Relaxed structures from a DFT study of interstitial Fe near the interface of Si4O5N2 on Si(001)

They can include metastable forms and reference structures, such as a clean host or a free molecule. Learned potentials proposed many of the starting structures, and made any amorphous part.

A periodic cell (FeH6N22O54Si154, charge +1, net moment 1 μB), relaxed in r2SCAN:
237
Lattice="11.5491 0 0 0 11.5491 0 -0.5436 -0.5228 28.8671" pbc="T T T"
O 10.931 7.209 0.083
Fe 1.2 6.251 0.157
O 3.317 11.334 0.328
O 0.418 11.353 0.289
Si 10.321 11.413 0.478
Si 2.182 3.554 0.594
Si 9.302 3.814 0.575
O 5.182 6.027 0.611
Si 4.961 11.259 0.627
Si 4.693 7.559 0.699
Si 5.199 3.285 0.814
Si 9.474 7.419 0.994
Si 1.861 11.403 1.115
Si 2.457 7.675 1.278
Si 9.563 1.769 1.811
O 5.771 8.113 1.776
Si 9.592 9.566 1.941
Si 5.499 5.218 2.048
Si 5.493 1.466 2.131
Si 1.836 1.875 2.23
Si 1.796 5.466 2.184
Si 9.391 5.494 2.232
Si 5.609 9.687 2.282
Si 1.84 9.54 2.461
Si 7.59 1.725 3.268
Si 11.352 1.858 3.416
Si 7.408 5.608 3.434
Si 7.671 9.669 3.408
Si 11.371 5.526 3.511
Si 3.712 5.584 3.546
Si 11.342 9.454 3.538
Si 3.706 1.745 3.625
Si 3.761 9.583 3.752
Si 7.51 3.648 4.748
Si 7.52 7.62 4.715
Si 7.614 -0.05 4.834
Si 11.368 7.5 4.841
Si 11.372 11.453 4.798
Si 3.716 3.69 4.936
Si 11.364 3.666 4.911
Si 3.725 7.538 4.905
Si 3.677 -0.08 5.057
Si 5.686 -0.107 6.235
Si 9.495 -0.093 6.218
Si 5.66 3.676 6.234
Si 9.406 3.689 6.202
Si 1.753 7.538 6.205
Si 9.417 7.536 6.159
Si 5.669 7.568 6.206
Si 1.757 3.681 6.252
Si 1.692 11.434 6.251
Si 1.722 9.482 7.545
Si 9.455 9.486 7.526
Si 1.74 1.776 7.621
Si 5.646 1.774 7.614
Si 9.46 1.791 7.608
Si 1.757 5.629 7.59
Si 5.664 5.633 7.566
Si 9.427 5.631 7.559
Si 5.633 9.496 7.565
Si 3.693 1.755 8.931
Si 3.71 5.636 8.925
Si 11.365 5.635 8.938
Si 3.661 9.501 8.879
Si 7.549 9.498 8.926
Si 11.369 9.491 8.914
Si -0.167 1.782 8.973
Si 7.544 1.761 8.974
Si 7.543 5.634 8.967
Si -0.165 -0.158 10.324
Si 3.668 -0.165 10.293
Si 7.53 -0.158 10.342
Si -0.162 3.7 10.306
Si 3.695 3.681 10.269
Si 7.53 3.688 10.294
Si -0.165 7.592 10.28
Si 3.67 7.6 10.261
Si 7.539 7.589 10.292
Si 9.448 3.649 11.628
Si 1.782 3.663 11.645
Si 5.604 3.69 11.641
Si 9.471 7.611 11.636
Si 5.589 7.665 11.618
Si 1.772 -0.168 11.696
Si 5.569 -0.159 11.676
Si 9.466 -0.151 11.694
Si 1.756 7.563 11.66
Si 9.487 5.619 12.849
Si 5.54 5.701 12.856
Si 5.566 1.762 13.025
Si 1.761 5.592 12.968
Si 1.752 1.759 13.066
Si 9.45 1.765 13.064
Si 1.811 9.465 13.085
Si 5.618 9.525 13.121
Si 9.455 9.497 13.082
Si 7.521 5.779 14.048
Si -0.209 5.44 14.254
Si 3.696 5.678 14.316
Si -0.178 1.712 14.447
Si 7.484 1.727 14.386
Si 3.677 1.816 14.444
Si -0.146 9.42 14.401
Si 3.715 9.462 14.535
Si 7.56 9.628 14.519
Si 7.327 3.861 15.288
Si -0.124 7.366 15.53
Si 7.527 7.553 15.595
Si -0.182 -0.238 15.809
Si 3.736 -0.098 15.822
Si -0.263 3.614 15.841
Si 3.61 3.811 15.751
Si 3.729 7.478 15.879
Si 7.621 -0.014 16.06
Si 9.064 3.857 16.75
Si 5.621 4.447 16.802
Si 9.485 7.086 16.773
Si 5.773 6.8 16.946
Si 1.681 6.881 16.933
Si 1.746 0.174 17.028
H 1.728 1.673 17.046
Si 1.701 4.375 17.068
Si 5.58 -0.044 17.315
N 9.28 5.43 17.407
Si 9.679 -0.045 17.47
O 8.302 2.761 17.786
O 1.358 7.843 18.235
O 5.358 10.108 18.215
O 6.037 3.955 18.35
N 5.649 1.342 18.435
N 9.771 7.632 18.416
O 10.243 1.116 18.519
O 6.263 6.974 18.509
O 9.47 10.234 18.462
Si 6.897 2.601 18.61
O 1.981 3.712 18.554
Si 9.694 6.004 18.941
Si 1.838 -0.057 19.361
Si 9.38 8.934 19.419
O 11.124 5.432 19.451
N 3.553 -0.108 19.62
O 3.404 8.663 19.569
Si 4.418 9.934 19.554
Si 1.795 8.371 19.691
Si 4.535 1.315 19.793
Si 7.124 7.059 19.879
Si 10.862 1.324 20.022
N 1.04 1.485 19.951
Si 1.919 3.034 20.028
N 7.791 8.659 20.009
O 7.394 2.323 20.117
N 8.472 5.919 20.116
N 1.175 9.989 20.061
N 3.48 2.521 20.573
O 1.342 7.096 20.683
O 7.552 -0.306 20.796
Si 0.439 5.691 20.805
O 10.356 9.028 20.768
O 5.402 9.697 20.816
O 10.592 0.002 20.908
O 10.131 2.51 20.865
H 6.141 6.833 20.94
O 1.316 4.287 20.976
Si 7.007 9.741 21.057
Si 7.038 1.177 21.232
Si -0.118 10.199 21.176
N 5.36 1.147 21.349
Si 8.996 5.634 21.715
N 10.733 5.85 22.015
H 2.886 0.527 22.094
Si 3.873 1.609 22.07
Si 9.24 2.665 22.232
O 8.61 4.15 22.229
O 7.993 1.64 22.453
O 8.092 6.676 22.575
O 7.312 9.269 22.596
O 0.516 10.383 22.674
Si 7.216 7.818 23.301
O 5.628 7.428 23.366
O 10.184 2.432 23.519
O 3.949 2.045 23.646
Si 10.946 6.166 23.687
H 1.145 4.638 23.77
O 10.806 7.758 24.007
Si 1.003 10.9 24.153
H 7.012 4.395 24.28
N 0.834 5.44 24.305
O 3.213 8.092 24.335
O 2.515 -0.076 24.369
O 9.655 5.551 24.477
O 0.061 0.565 24.645
Si 4.693 7.512 24.681
Si 3.584 1.033 24.904
Si 10.464 1.662 24.901
N 7.82 7.751 24.91
N 7.074 4.951 25.123
N 0.865 9.49 25.119
Si 8.342 6.083 25.266
Si 10.889 8.765 25.277
O 4.912 0.263 25.422
O 4.574 6.026 25.369
O 9.773 9.919 25.388
Si 2.182 8.51 25.534
O 9.19 0.921 25.573
N 5.364 8.609 25.828
O 10.937 2.818 25.928
Si 1.365 5.542 25.931
Si 7.046 8.825 26.033
N 7.266 10.543 26.029
O 3.027 1.945 26.124
Si 5.713 5.139 26.145
O 1.776 7.077 26.198
Si 8.894 11.014 26.219
O 2.475 4.466 26.391
O 10.831 7.885 26.64
Si 5.926 -0.088 26.653
O 2.94 9.374 26.657
N 5.101 3.663 26.777
N 8.817 6.107 26.905
Si 3.412 3.275 26.995
N 0.032 5.232 27.061
Si 4.436 9.098 27.174
O 6.486 1.289 27.306
Si -0.401 3.543 27.331
Si 10.388 6.493 27.308
O 6.271 6.02 27.408
O 7.453 8.358 27.548
O 9.255 11.005 27.808
Si 6.088 2.751 27.918
Si 7.606 6.772 27.936
N 5.096 10.528 27.881
O 0.738 2.718 28.117
O 4.328 7.873 28.215
O 9.932 3.59 28.361
O 7.458 3.435 28.451
H 1.36 7.199 28.63
N 3.194 2.998 28.713

A periodic cell (FeH6N22O54Si154, charge +2, net moment 4 μB), relaxed in r2SCAN:
237
Lattice="11.5491 0 0 0 11.5491 0 -0.5436 -0.5228 28.8671" pbc="T T T"
O 10.929 7.296 0.185
O 0.397 11.342 0.326
O 3.295 11.314 0.345
Si 2.161 3.411 0.537
Si 10.3 11.424 0.507
Si 9.31 3.842 0.595
O 4.852 6.041 0.575
Si 4.531 7.641 0.642
Si 4.945 11.25 0.62
Si 5.211 3.288 0.813
Si 9.472 7.457 1.011
Si 2.247 7.804 1.027
Si 1.842 11.37 1.142
Si 9.551 1.79 1.826
O 5.602 8.062 1.792
Si 5.359 5.265 2.016
Si 1.729 5.607 2.045
Si 9.54 9.591 1.969
Si 5.489 1.466 2.132
Si 9.327 5.532 2.237
Si 1.824 1.846 2.26
Si 5.548 9.653 2.285
Si 1.791 9.511 2.503
Si 7.575 1.732 3.273
Si 11.331 1.883 3.425
Si 7.318 5.631 3.386
Si 11.34 5.598 3.442
Si 7.612 9.663 3.405
Si 3.59 5.582 3.533
Si 3.703 1.747 3.631
Si 11.287 9.488 3.562
Si 3.718 9.57 3.769
Si 7.465 3.677 4.721
Si 7.47 7.617 4.709
Si 7.57 -0.051 4.832
Si 11.344 -0.067 4.816
Si 11.327 7.523 4.843
Si 3.675 3.701 4.931
Si 11.362 3.732 4.867
Si 3.683 7.524 4.908
Si 3.645 -0.082 5.061
Si 5.652 -0.099 6.239
Si 9.455 -0.08 6.214
Si 1.725 3.696 6.248
Si 5.627 3.691 6.22
Si 9.387 3.728 6.156
Si 1.714 7.55 6.205
Si 9.374 7.546 6.151
Si 5.628 7.571 6.205
Si 1.665 -0.1 6.262
Si 9.401 5.643 7.549
Si 1.698 9.491 7.55
Si 9.424 9.496 7.519
Si 1.711 1.795 7.623
Si 5.613 1.793 7.606
Si 9.433 1.825 7.577
Si 1.73 5.64 7.589
Si 5.635 5.639 7.564
Si 5.604 9.501 7.564
Si 3.667 1.769 8.931
Si 3.685 5.646 8.922
Si 11.338 5.644 8.93
Si 3.639 9.511 8.882
Si 7.522 9.508 8.92
Si 11.34 9.499 8.907
Si 7.522 1.78 8.954
Si 11.347 1.794 8.96
Si 7.519 5.642 8.957
Si 3.65 -0.152 10.292
Si -0.188 -0.148 10.311
Si 7.512 -0.141 10.324
Si -0.184 3.709 10.296
Si 3.673 3.694 10.268
Si 7.51 3.7 10.286
Si -0.183 7.598 10.271
Si 3.651 7.606 10.258
Si 7.52 7.595 10.281
Si 1.759 3.67 11.642
Si 5.587 3.697 11.637
Si 9.428 3.653 11.621
Si 9.453 7.618 11.626
Si 5.575 7.671 11.614
Si 1.749 -0.159 11.688
Si 5.558 -0.149 11.669
Si 9.445 -0.145 11.681
Si 1.737 7.573 11.654
Si 9.475 5.626 12.837
Si 5.523 5.707 12.851
Si 5.554 1.772 13.021
Si 1.75 5.603 12.96
Si 1.74 1.764 13.059
Si 9.438 1.767 13.052
Si 1.798 9.471 13.077
Si 5.607 9.532 13.111
Si 9.441 9.502 13.069
Si 7.511 5.783 14.047
Si -0.222 5.448 14.249
Si 3.683 5.684 14.318
Si -0.192 1.711 14.442
Si 7.479 1.727 14.385
Si 3.665 1.816 14.443
Si -0.162 9.426 14.396
Si 3.706 9.465 14.528
Si 7.552 9.627 14.513
Si 7.316 3.864 15.28
Si -0.126 7.372 15.525
Si 7.521 7.555 15.593
Si 3.605 3.812 15.746
Si -0.186 -0.237 15.805
Si 3.728 -0.101 15.818
Si -0.262 3.62 15.823
Si 3.728 7.484 15.881
Si 7.62 -0.018 16.05
Si 9.065 3.861 16.745
Si 5.619 4.447 16.807
Si 9.485 7.086 16.781
Si 1.676 6.89 16.939
Si 1.741 0.167 17.032
H 1.717 1.666 17.041
Si 5.775 6.802 16.959
Si 1.698 4.379 17.067
Si 5.581 -0.053 17.307
N 9.29 5.427 17.406
Si 9.681 -0.049 17.477
O 8.305 2.757 17.764
O 1.353 7.849 18.238
O 5.369 10.1 18.205
O 6.047 3.948 18.345
N 5.654 1.339 18.411
N 9.774 7.629 18.418
O 10.246 1.115 18.517
O 1.974 3.705 18.543
O 6.284 6.962 18.514
O 9.466 10.227 18.46
Si 6.906 2.589 18.599
Si 9.707 6 18.949
Si 1.846 -0.065 19.369
Si 9.384 8.931 19.428
O 11.14 5.435 19.455
Si 4.43 9.925 19.548
N 3.564 -0.115 19.601
O 3.413 8.657 19.554
Si 1.805 8.369 19.698
Si 4.545 1.309 19.772
N 1.048 1.479 19.947
Si 7.14 7.044 19.893
Si 10.87 1.32 20.022
Si 1.927 3.027 20.021
N 7.8 8.645 20.02
O 7.418 2.295 20.095
N 8.492 5.905 20.125
N 1.189 9.985 20.078
N 3.492 2.515 20.549
O 1.361 7.09 20.684
O 7.565 -0.326 20.808
Si 0.458 5.686 20.812
O 10.367 9.024 20.769
O 5.41 9.686 20.813
O 10.596 -0.005 20.898
O 10.144 2.506 20.866
H 6.152 6.809 20.947
O 1.333 4.28 20.97
Si 7.013 9.724 21.073
Si 7.054 1.163 21.223
Si -0.113 10.198 21.187
N 5.374 1.14 21.321
Si 9.024 5.623 21.727
Si 3.889 1.602 22.044
N 10.763 5.842 22.032
H 2.896 0.524 22.073
Si 9.257 2.652 22.239
O 8.634 4.14 22.238
O 8.001 1.636 22.445
O 8.127 6.673 22.574
O 7.314 9.249 22.61
O 0.502 10.396 22.691
Si 7.246 7.794 23.319
O 5.663 7.383 23.377
O 10.204 2.4 23.518
O 3.981 2.033 23.616
Si 10.972 6.145 23.711
H 1.157 4.592 23.805
O 10.838 7.729 24.063
Si 1.008 10.898 24.171
H 7.08 4.395 24.337
N 0.866 5.41 24.328
O 3.239 8.066 24.334
O 2.532 -0.087 24.351
O 9.681 5.52 24.487
O 0.094 0.577 24.694
Si 4.724 7.497 24.686
Si 3.599 1.027 24.869
Si 10.48 1.668 24.922
N 7.859 7.736 24.926
N 0.887 9.479 25.127
N 7.131 4.951 25.18
Si 8.41 6.078 25.324
Si 10.922 8.735 25.34
O 4.92 0.283 25.437
O 4.614 6.022 25.407
Si 2.21 8.504 25.527
O 9.803 9.889 25.459
O 9.215 0.908 25.589
N 5.394 8.625 25.802
O 10.898 2.866 25.93
O 3.012 1.989 26.042
Si 1.364 5.547 25.956
Si 7.077 8.823 26.028
N 7.285 10.546 26.033
Si 5.762 5.143 26.179
O 1.822 7.068 26.211
Si 8.914 11.008 26.245
O 2.511 4.523 26.552
O 2.967 9.382 26.642
Si 5.947 -0.084 26.655
O 10.913 7.855 26.701
N 5.135 3.651 26.78
Si 3.464 3.241 26.966
N 8.896 6.122 26.959
N 0.111 5.22 27.142
Si 4.466 9.113 27.144
O 6.509 1.283 27.322
Si -0.396 3.545 27.357
O 6.309 5.989 27.471
Si 10.476 6.487 27.456
O 7.463 8.358 27.545
O 9.239 11.024 27.841
Si 6.12 2.746 27.927
N 5.098 10.541 27.88
Si 7.646 6.78 27.956
O 0.696 2.582 28.077
O 4.396 7.878 28.169
O 7.485 3.434 28.447
O 9.966 3.608 28.419
H 1.158 7.654 28.562
N 3.205 2.913 28.671
Fe 1.945 5.136 28.755

A periodic cell (FeH6N22O54Si154, charge +1, net moment 1 μB), relaxed in r2SCAN:
237
Lattice="11.5491 0 0 0 11.5491 0 -0.5436 -0.5228 28.8671" pbc="T T T"
O 10.926 7.304 0.194
O 0.396 11.344 0.322
O 3.293 11.314 0.337
Si 2.189 3.425 0.513
Si 10.299 11.421 0.512
Si 9.316 3.837 0.599
O 4.75 6.023 0.563
Si 4.475 7.636 0.611
Si 4.941 11.244 0.622
Si 5.224 3.275 0.811
Si 9.467 7.461 1.023
Si 2.195 7.841 0.97
Si 1.841 11.381 1.143
Si 9.55 1.787 1.825
O 5.547 8.038 1.77
Si 5.322 5.265 2.004
Si 1.71 5.64 2.043
Si 9.536 9.593 1.97
Si 5.494 1.457 2.133
Si 1.826 1.866 2.244
Si 9.312 5.529 2.234
Si 5.533 9.63 2.27
Si 1.788 9.517 2.498
Si 7.575 1.725 3.275
Si 11.335 1.885 3.419
Si 7.294 5.629 3.371
Si 11.326 5.595 3.438
Si 7.597 9.65 3.393
Si 3.572 5.603 3.531
Si 3.699 1.753 3.623
Si 11.286 9.489 3.561
Si 3.713 9.572 3.765
Si 7.452 3.677 4.712
Si 7.462 7.61 4.702
Si 7.562 -0.062 4.823
Si 11.341 -0.064 4.809
Si 11.322 7.522 4.837
Si 3.66 3.708 4.921
Si 11.354 3.729 4.864
Si 3.68 7.533 4.912
Si 3.639 -0.076 5.051
Si 9.369 7.541 6.146
Si 5.645 -0.099 6.233
Si 9.45 -0.085 6.206
Si 1.716 3.696 6.247
Si 5.616 3.696 6.212
Si 9.376 3.728 6.15
Si 1.707 7.549 6.204
Si 5.626 7.572 6.206
Si 1.661 -0.099 6.255
Si 9.395 5.641 7.548
Si 1.691 9.493 7.543
Si 9.421 9.494 7.514
Si 1.705 1.793 7.619
Si 5.607 1.793 7.597
Si 9.423 1.821 7.57
Si 1.726 5.64 7.588
Si 5.632 5.639 7.563
Si 5.6 9.503 7.561
Si 3.662 1.769 8.926
Si 3.681 5.644 8.923
Si 11.334 5.641 8.931
Si 3.632 9.509 8.877
Si 7.52 9.508 8.918
Si 11.336 9.498 8.906
Si 7.515 1.783 8.951
Si 11.34 1.794 8.956
Si 7.516 5.641 8.96
Si 3.646 -0.154 10.287
Si -0.194 -0.148 10.311
Si 7.509 -0.141 10.324
Si -0.189 3.706 10.299
Si 3.672 3.69 10.268
Si 7.507 3.697 10.29
Si -0.187 7.598 10.273
Si 3.648 7.608 10.257
Si 7.517 7.597 10.283
Si 1.758 3.668 11.64
Si 5.583 3.698 11.64
Si 9.426 3.655 11.625
Si 9.451 7.616 11.629
Si 5.57 7.671 11.612
Si 1.749 -0.16 11.686
Si 5.552 -0.148 11.667
Si 9.441 -0.143 11.686
Si 1.735 7.568 11.655
Si 9.472 5.626 12.847
Si 5.527 5.709 12.854
Si 5.554 1.768 13.023
Si 1.747 5.598 12.966
Si 1.738 1.763 13.061
Si 9.435 1.77 13.06
Si 1.795 9.47 13.077
Si 5.606 9.532 13.113
Si 9.439 9.501 13.073
Si 7.507 5.786 14.047
Si -0.221 5.448 14.251
Si 3.685 5.682 14.316
Si -0.19 1.713 14.442
Si 7.474 1.731 14.385
Si 3.665 1.816 14.442
Si -0.16 9.424 14.395
Si 3.704 9.461 14.527
Si 7.55 9.625 14.514
Si 7.325 3.867 15.287
Si -0.129 7.373 15.53
Si 7.524 7.554 15.602
Si 3.609 3.813 15.75
Si -0.187 -0.237 15.806
Si 3.731 -0.103 15.817
Si -0.265 3.619 15.831
Si 3.729 7.48 15.884
Si 7.624 -0.018 16.05
Si 9.071 3.864 16.742
Si 5.622 4.444 16.807
Si 9.487 7.088 16.781
Si 1.677 6.887 16.936
Si 1.743 0.164 17.027
Si 5.776 6.798 16.96
H 1.726 1.663 17.051
Si 1.698 4.378 17.061
Si 5.587 -0.057 17.299
N 9.295 5.429 17.414
Si 9.68 -0.049 17.473
O 8.314 2.756 17.767
O 1.358 7.842 18.245
O 5.375 10.098 18.209
N 5.662 1.334 18.408
O 6.049 3.944 18.35
N 9.782 7.63 18.423
O 10.249 1.113 18.519
O 1.974 3.71 18.544
O 6.284 6.958 18.521
O 9.469 10.231 18.468
Si 6.913 2.588 18.594
Si 9.717 6 18.948
Si 1.849 -0.067 19.363
Si 9.39 8.931 19.428
O 11.146 5.436 19.466
Si 4.435 9.925 19.547
N 3.568 -0.117 19.602
O 3.418 8.656 19.562
Si 1.81 8.366 19.7
Si 4.552 1.306 19.762
N 1.053 1.478 19.949
Si 7.147 7.04 19.892
Si 10.875 1.32 20.019
Si 1.932 3.027 20.017
N 7.805 8.643 20.024
O 7.424 2.292 20.094
N 8.503 5.907 20.131
N 1.195 9.984 20.082
N 3.499 2.514 20.543
O 1.369 7.09 20.695
O 7.572 -0.33 20.815
Si 0.469 5.683 20.818
O 10.37 9.026 20.776
O 5.414 9.687 20.815
O 10.602 -0.002 20.902
O 10.152 2.505 20.87
O 1.344 4.277 20.976
H 6.167 6.805 20.954
Si 7.018 9.721 21.073
Si 7.06 1.162 21.219
Si -0.109 10.2 21.188
N 5.38 1.136 21.315
Si 9.036 5.622 21.729
Si 3.895 1.599 22.033
N 10.776 5.836 22.044
H 2.9 0.523 22.07
Si 9.262 2.651 22.239
O 8.643 4.14 22.244
O 8.004 1.637 22.445
O 8.141 6.669 22.583
O 7.316 9.245 22.613
O 0.501 10.402 22.696
Si 7.254 7.79 23.32
O 5.671 7.374 23.38
O 10.205 2.4 23.523
O 3.994 2.031 23.605
Si 10.982 6.141 23.722
H 1.136 4.562 23.85
O 10.852 7.727 24.066
Si 1.01 10.905 24.173
O 2.536 -0.082 24.347
H 7.086 4.402 24.339
O 3.245 8.061 24.332
N 0.872 5.403 24.353
O 9.691 5.52 24.498
O 0.101 0.586 24.704
Si 4.731 7.493 24.687
Si 3.605 1.034 24.86
Si 10.484 1.677 24.932
N 7.868 7.736 24.928
N 0.892 9.484 25.128
N 7.139 4.954 25.185
Si 8.419 6.079 25.331
Si 10.928 8.736 25.342
O 4.92 0.289 25.441
O 4.622 6.02 25.411
Si 2.217 8.509 25.525
O 9.809 9.89 25.46
O 9.222 0.91 25.597
N 5.401 8.626 25.796
O 10.892 2.885 25.936
O 3.008 2.013 26.011
Si 1.38 5.551 25.978
Si 7.082 8.823 26.027
N 7.289 10.545 26.03
Si 5.769 5.14 26.185
O 1.827 7.077 26.214
Si 8.918 11.008 26.249
O 2.526 4.534 26.583
O 2.977 9.393 26.63
Si 5.948 -0.087 26.657
O 10.915 7.851 26.699
N 5.147 3.645 26.777
Si 3.475 3.236 26.969
N 8.904 6.119 26.966
Si 4.473 9.111 27.141
N 0.138 5.225 27.185
O 6.516 1.279 27.321
Si -0.379 3.541 27.373
O 6.314 5.981 27.482
Si 10.481 6.49 27.47
O 7.465 8.354 27.543
O 9.238 11.017 27.842
Si 6.135 2.745 27.928
N 5.104 10.535 27.88
Si 7.65 6.778 27.964
O 0.717 2.565 28.058
O 4.395 7.862 28.146
O 7.51 3.429 28.424
O 9.992 3.605 28.441
H 1.104 7.8 28.544
N 3.232 2.846 28.652
Fe 1.883 5.155 28.773

A periodic cell (FeH6N22O54Si154, charge +2), relaxed in r2SCAN:
237
Lattice="11.5491 0 0 0 11.5491 0 -0.5436 -0.5228 28.8671" pbc="T T T"
O 11.025 7.143 0.135
Fe 1.177 5.952 0.287
O 0.404 11.421 0.291
O 3.314 11.393 0.331
Si 2.2 3.738 0.411
Si 10.304 11.451 0.477
Si 9.336 3.824 0.592
O 5.162 6.012 0.584
Si 4.962 11.278 0.615
Si 4.656 7.538 0.654
Si 5.228 3.283 0.787
Si 9.531 7.418 1.002
Si 2.372 7.548 1.116
Si 1.853 11.482 1.09
Si 9.551 1.788 1.828
O 5.686 8.095 1.775
Si 9.584 9.581 1.921
Si 5.452 5.218 2.033
Si 5.494 1.477 2.126
Si 1.824 2.03 2.178
Si 9.329 5.511 2.253
Si 1.79 9.482 2.329
Si 5.571 9.679 2.258
Si 1.599 5.538 2.392
Si 7.574 1.739 3.274
Si 11.353 1.906 3.403
Si 7.343 5.625 3.441
Si 7.641 9.665 3.379
Si 3.646 5.575 3.535
Si 11.333 9.479 3.507
Si 3.676 1.778 3.583
Si 11.213 5.558 3.657
Si 3.698 9.556 3.679
Si 7.482 7.637 4.714
Si 7.585 -0.055 4.814
Si 11.364 -0.071 4.777
Si 7.473 3.66 4.751
Si 3.672 7.55 4.901
Si 11.314 7.575 4.895
Si 3.614 -0.084 4.99
Si 3.677 3.685 4.955
Si 11.311 3.654 4.974
Si 1.667 -0.104 6.242
Si 5.633 -0.112 6.186
Si 9.47 -0.084 6.196
Si 5.628 3.686 6.237
Si 9.348 3.688 6.235
Si 1.716 7.548 6.221
Si 5.626 7.575 6.196
Si 9.359 7.567 6.187
Si 1.725 3.689 6.274
Si 9.42 9.516 7.538
Si 1.714 1.776 7.631
Si 5.6 1.764 7.593
Si 9.417 1.783 7.616
Si 1.727 5.639 7.606
Si 5.63 5.645 7.566
Si 9.395 5.645 7.569
Si 1.698 9.5 7.553
Si 5.588 9.511 7.551
Si 3.667 1.756 8.936
Si 3.684 5.645 8.932
Si 11.334 5.643 8.946
Si 3.635 9.512 8.886
Si 7.507 9.515 8.921
Si 11.34 9.502 8.917
Si 7.497 1.751 8.968
Si 11.347 1.783 8.973
Si 7.51 5.646 8.969
Si -0.189 -0.151 10.33
Si 3.645 -0.158 10.305
Si 7.492 -0.153 10.35
Si -0.188 3.703 10.306
Si 3.671 3.687 10.271
Si 7.497 3.69 10.284
Si -0.188 7.601 10.283
Si 3.645 7.609 10.265
Si 7.508 7.602 10.288
Si 1.758 3.667 11.646
Si 5.58 3.695 11.644
Si 9.418 3.65 11.622
Si 9.445 7.621 11.632
Si 5.566 7.674 11.623
Si 1.748 -0.163 11.703
Si 5.542 -0.155 11.691
Si 9.437 -0.148 11.694
Si 1.734 7.571 11.663
Si 9.464 5.625 12.842
Si 5.519 5.708 12.858
Si 5.548 1.771 13.033
Si 1.743 5.598 12.969
Si 1.735 1.765 13.069
Si 9.429 1.77 13.062
Si 1.793 9.468 13.09
Si 5.597 9.528 13.131
Si 9.433 9.501 13.082
Si 7.502 5.786 14.05
Si -0.229 5.446 14.251
Si 3.678 5.685 14.321
Si -0.196 1.714 14.446
Si 7.469 1.733 14.391
Si -0.165 9.423 14.401
Si 3.659 1.819 14.451
Si 3.697 9.464 14.543
Si 7.544 9.629 14.524
Si 7.315 3.869 15.29
Si -0.137 7.37 15.531
Si 7.515 7.556 15.603
Si -0.191 -0.237 15.806
Si 3.723 -0.096 15.827
Si -0.274 3.62 15.836
Si 3.598 3.817 15.754
Si 3.719 7.482 15.89
Si 7.614 -0.012 16.057
Si 9.059 3.865 16.751
Si 5.611 4.452 16.808
Si 9.477 7.089 16.782
Si 1.667 6.892 16.942
Si 1.734 0.174 17.034
H 1.712 1.673 17.045
Si 5.766 6.804 16.963
Si 1.69 4.382 17.07
Si 5.576 -0.045 17.313
N 9.281 5.433 17.417
Si 9.675 -0.044 17.47
O 8.299 2.76 17.774
O 1.348 7.857 18.241
O 5.364 10.108 18.213
O 6.037 3.956 18.349
N 5.649 1.345 18.422
N 9.771 7.637 18.42
O 10.249 1.119 18.508
O 6.272 6.968 18.522
O 9.463 10.237 18.463
Si 6.898 2.6 18.603
O 1.97 3.716 18.55
Si 9.703 6.009 18.951
Si 1.841 -0.055 19.37
Si 9.381 8.94 19.426
O 11.135 5.443 19.461
N 3.558 -0.105 19.611
O 3.408 8.668 19.562
Si 4.424 9.936 19.554
Si 1.8 8.38 19.698
Si 4.539 1.318 19.781
N 1.045 1.49 19.95
Si 7.134 7.057 19.893
Si 10.867 1.33 20.012
Si 1.924 3.038 20.026
N 7.795 8.659 20.018
O 7.401 2.318 20.107
N 8.489 5.924 20.134
N 1.184 9.996 20.082
N 3.488 2.526 20.56
O 1.359 7.102 20.688
O 7.559 -0.308 20.805
O 10.131 2.522 20.84
Si 0.457 5.698 20.811
O 10.359 9.038 20.773
O 5.406 9.698 20.819
O 10.593 0.013 20.902
O 1.332 4.293 20.978
H 6.156 6.827 20.957
Si 7.011 9.741 21.067
Si 7.044 1.178 21.226
Si -0.12 10.211 21.187
N 5.365 1.147 21.334
Si 9.025 5.64 21.73
N 10.765 5.862 22.035
H 2.884 0.538 22.084
Si 3.881 1.612 22.055
Si 9.253 2.664 22.216
O 8.642 4.155 22.245
O 7.998 1.652 22.445
O 8.123 6.677 22.598
O 7.321 9.267 22.606
O 0.491 10.405 22.698
Si 7.238 7.817 23.313
O 5.652 7.422 23.38
O 10.219 2.393 23.481
O 3.976 2.037 23.632
Si 10.984 6.174 23.707
H 1.267 4.734 23.785
O 10.813 7.759 24.05
Si 1.008 10.908 24.172
H 7.085 4.382 24.309
N 0.878 5.482 24.349
O 2.528 -0.08 24.357
O 3.227 8.067 24.364
O 9.703 5.54 24.497
O 0.086 0.58 24.709
Si 4.718 7.505 24.694
Si 3.611 1.018 24.879
Si 10.453 1.657 24.884
N 7.848 7.749 24.926
N 7.135 4.954 25.142
N 0.887 9.49 25.135
Si 8.396 6.09 25.278
Si 10.915 8.765 25.317
O 4.936 0.244 25.406
O 4.623 6.023 25.39
O 9.795 9.909 25.436
O 9.172 0.906 25.53
Si 2.205 8.515 25.56
N 5.388 8.607 25.837
O 10.81 2.858 25.918
Si 1.427 5.564 25.973
Si 7.069 8.818 26.044
N 7.279 10.533 26.034
O 3.075 1.937 26.101
Si 5.773 5.143 26.152
Si 8.898 11.019 26.219
O 2.542 4.462 26.345
O 1.827 7.096 26.29
Si 5.943 -0.091 26.643
O 10.888 7.896 26.697
O 2.965 9.416 26.654
N 5.165 3.656 26.758
Si 3.478 3.269 26.943
N 8.881 6.117 26.923
N 0.091 5.23 27.107
Si 4.455 9.112 27.167
O 6.51 1.279 27.301
Si -0.397 3.542 27.305
Si 10.451 6.494 27.347
O 6.325 6.011 27.433
O 7.481 8.358 27.563
O 9.244 -0.488 27.812
Si 6.149 2.752 27.9
Si 7.661 6.775 27.944
N 5.111 10.537 27.884
O 0.787 2.677 27.983
O 4.317 7.881 28.199
O 7.55 3.414 28.394
O 10.061 3.641 28.486
N 3.245 2.982 28.663
H 2.013 5.102 28.771
